| compound | symmetry | case | functional | remark | electron effective mass [m0] | measured |
|---|---|---|---|---|---|---|
| SnSiO₄ | C2/m | - | GGA-PBE | - | 0.60 | - |
| SrAl₂ZrO₆ | R32 | - | r²SCAN | - | 2.42 | - |
| InGaAlP₃ | Imm2 | biaxial ε_∥ = -1.5%, (001) plane | GGA-PBE | - | 0.13 | - |
| AlB₅P₆ | Cm | - | r²SCAN | - | 0.34 | - |
| Cs₃HI₂ | P4/mmm | - | DFT-LDA | - | 0.72 | - |
| NaBiO₂ | R3̄m | - | r²SCAN | - | 0.36 | - |
| spinel zinc indate | Fd3̄m | +2% strain applied along the [110] axis | GGA-PBEsol | - | 0.17 | - |
| La₂YScO₆ | Amm2 | external pressure of 5 GPa | DFT-LDA | - | 0.98 | - |
| Pb₃CdS₄ | Pmmm | - | r²SCAN | - | 0.30 | - |
| LuAl₃O₆ | R3 | - | GGA-PBEsol | - | 0.39 | - |
| InGa3AlAs5 | C2 | C2 order with 50% unlike pairs | GGA-PBEsol | - | 0.03 | - |
| sulfur | P3₂21 | external pressure of 1.5 GPa | SCAN | - | 1.10 | - |
| HgSO4 | F-43m | at 6 GPa | TPSS | - | 0.46 | - |
| Ca₂HgB₂O₆ | R3̄m | - | mBJ | - | 0.47 | - |
| AsBN2 | R3m | - | rev-vdW-DF2 | doubtful | 0.82 | - |
| InGa₅P₆ | Cm | - | r²SCAN | - | 0.17 | - |
| lead sulfide | Cmcm | - | rev-vdW-DF2 | doubtful | 0.17 | PbS (halite, Fm-3m): electron mass = 0.16 m_e |
| NaSb₂NbO₆ | P4mm | external pressure of 1 GPa | PBE+D3(BJ) | - | 0.57 | - |
| Ga₄TeSe₂S | Cm | - | GGA-PBE | doubtful | 0.20 | - |
| Mg₂SSe | P4/mmm | +1.5% strain along the [110] axis, no transverse cell relaxation | GGA-PBE | doubtful | 0.31 | - |
| hexagonal lithium peroxide | P6₃/mmc | +1% strain along the [112̄0] axis, no transverse cell relaxation | r²SCAN | - | 0.88 | - |
| SnWO₅ | I4mm | - | GGA-PBE | doubtful | 1.40 | - |
| BaSrTi2O6 | P4/mmm | on the lattice of BaSrHf2O6 | r²SCAN | doubtful | 0.71 | - |
| Al₆P₅As | Cm | - | optB88-vdW | doubtful | 0.34 | - |
| Cu₃TaAs₂I₂ | Cmm2 | - | GGA-PBEsol | doubtful | 1.30 | - |
| Ba₃SrTa₂O₉ | P3̄m1 | under biaxial strain of +2% in the (112̄0) plane, other dimensions fixed | AM05 | - | 0.73 | - |
| YAl₃O₆ | Pm | - | rSCAN | - | 0.75 | - |
| orthorhombic lead chloride | - | biaxial ε_∥ = +2.4%, (010) plane | GGA-PBEsol | doubtful: the k-points may have missed a band edge, or a crossing of bands | 0.88 | - |
| GaAlO₃ | I4/mcm | - | r²SCAN | - | 0.21 | - |
| MgZn₄O₅ | C2/m | - | GGA-PBEsol | - | 0.22 | - |
| ScAlN₂ | Cm | -3% strain applied along the [001] axis | LAK | - | 0.85 | - |
| Ge₅SSeTe₃ | Cm | - | DFT-LDA | - | 0.18 | - |